Computed values

Compound; Space group; Theory; Result
orthorhombic SrCaCu3; Cmcm; r2SCAN meta-GGA; "main component V_zz of the EFG tensor at Sr -3.12 ×10²¹ V/m²; electric field gradient asymmetry η at the strontium nucleus 0.03; Sr quadrupolar coupling magnitude 23.0 MHz; highest zero-field quadrupole resonance frequency of the Sr nuclei 3.84 MHz; main component V_zz of the EFG tensor at Ca -0.94 ×10²¹ V/m²; electric field gradient asymmetry η at the calcium nucleus 0.06"
monoclinic Ca2SnIrO6; P21/c; r2SCAN meta-GGA; "main component V_zz of the EFG tensor at Ca -2.59 ×10²¹ V/m²; electric field gradient asymmetry η at the calcium nucleus 0.01; Ca quadrupolar coupling magnitude 2.56 MHz; highest zero-field quadrupole resonance frequency of the Ca nuclei 0.548 MHz; main component V_zz of the EFG tensor at Sn -4.11 ×10²¹ V/m²; electric field gradient asymmetry η at the tin nucleus 0.82"